Computed values

Compound	Method	Remark	Result
amorphous Hf0.85Si0.15O0.8N0.8	r²SCAN+rVV10	a learned potential made the glass	mean Born charge (Hf) 4.87 e; mean Born charge (N) -3.17 e; mean Born charge (O) -2.65 e; mean Born charge (Si) 3.44 e
amorphous (TiO2)0.958(Nb2O5)0.042	r²SCAN+rVV10	a learned potential made the glass	mean Born charge (Nb) 6.51 e; mean Born charge (O) -2.70 e; mean Born charge (Ti) 5.39 e
amorphous Ge73Si11Zn10Ti6 oxide	r²SCAN+rVV10	a learned potential made the glass	mean Born charge (Ge) 3.36 e; mean Born charge (O) -1.73 e; mean Born charge (Si) 3.44 e; mean Born charge (Ti) 3.87 e; mean Born charge (Zn) 2.08 e
amorphous (SnO2)0.734(In2O3)0.266	r²SCAN+rVV10	a learned potential made the glass	mean Born charge (In) 3.34 e; mean Born charge (O) -2.10 e; mean Born charge (Sn) 4.05 e
amorphous (HfO2)0.919(La2O3)0.081	r²SCAN+rVV10	a learned potential made the glass	mean Born charge (Hf) 4.93 e; mean Born charge (La) 4.29 e; mean Born charge (O) -2.52 e
amorphous (ZrO2)0.54(La2O3)0.226(Al2O3)0.182(Nb2O5)0.051	r²SCAN+rVV10	a learned potential made the glass	mean Born charge (Al) 2.87 e; mean Born charge (La) 4.18 e; mean Born charge (Nb) 5.76 e; mean Born charge (O) -2.42 e; mean Born charge (Zr) 4.97 e
amorphous As26Se69S5 (at.%)	r²SCAN+rVV10	a learned potential made the glass	mean Born charge (As) 1.76 e; mean Born charge (S) -0.80 e; mean Born charge (Se) -0.60 e
amorphous Sn44In21Ga18Al17 oxide	r²SCAN+rVV10	a learned potential made the glass	mean Born charge (Al) 2.91 e; mean Born charge (Ga) 3.05 e; mean Born charge (In) 3.29 e; mean Born charge (O) -2.03 e; mean Born charge (Sn) 4.01 e